| Compound | Symmetry | Functional | Result |
|---|---|---|---|
| rhombohedral SrBa2PoO6 | R-3 | DFT (r2SCAN) | ΔH_f -2.33 eV/atom |
| orthorhombic UAc2O6 | Immm | DFT (r2SCAN) | splitting of the top two valence bands 0.14 eV |